First-principles data

## Zn2SnO4 (zinc orthostannate) [P4122, tetragonal], silicon replacing tin (SiSn)
r²SCAN results
QTAIM charge of the Si atom with the defect in the 0 charge state: 3.29 e

## GaAl3P4 [P-43m, cubic], interstitial silicon atom (Si_i), an ordered alloy
r²SCAN results
QTAIM charge of the Si atom with the defect in the +2 charge state: 0.68 e
QTAIM charge of the Si atom with the defect in the 0 charge state: 0.55 e
QTAIM charge of the Si atom with the defect in the -1 charge state: 0.46 e